Compound  Symmetry  Case  Functional  Remark  Result
AsB₃O₆  C2  -  r2SCAN meta-GGA  -  formation energy from the elements -2.2 eV per atom
MgCaS₂  P4/mmm  +1.2% biaxial strain in the (001) plane  LC-ωPBE  -  calculated electronic band gap 8.1 eV
Zn₆Hg₂S₅Se₃  P3m1  -  RS-DDH  -  calculated electronic band gap 0.9 eV
Al₂InSbAs₂  P3m1  -  r2SCAN meta-GGA  -  C13 32.46 GPa; C33 123.5 GPa; C44 30.52 GPa; ν_H 0.265; theoretical Vickers hardness (H_v, empirical model) 5.201 GPa; polycrystalline longitudinal elastic wave velocity v_l 4.874 km s⁻¹
Lu2PbF2  R-3m  -  HISS  -  calculated electronic band gap 0.0 eV
AgZn₂B  R3m  -  DFT (PBEsol)  -  lowest optical-branch frequency at the BZ center (negative for an imaginary mode) 75.32 cm⁻¹
tetragonal zircon BiVO4  I41/amd  -0.8% uniaxial strain along [100]  DFT (PBEsol)  -  lowest optical-branch frequency at the BZ center (negative for an imaginary mode) 64.48 cm⁻¹
ScSbSe₃  P2₁/m  -2% uniaxial strain along [100]  rVV10  -  lowest optical-branch frequency at the BZ center (negative for an imaginary mode) 48.55 cm⁻¹
PtMn₂Cr  P4/mmm  -  r2SCAN meta-GGA  doubtful: it relaxed to a cell whose proportions differ from the given one's by over 8%  volume per atom 16 Å^3/atom
Zr2ZnN  R-3m  -  r2SCAN meta-GGA  -  lowest optical-branch frequency at the BZ center (negative for an imaginary mode) 124.2 cm⁻¹
AgRbPo  P4/nmm  -  SOGGA  without LO-TO splitting  highest phonon wavenumber at q = 0 (without LO–TO splitting) 102 cm⁻¹
W₂ScNaO₈  I-4  -  DFT (PBEsol)  -  formation energy from the elements -2.5 eV per atom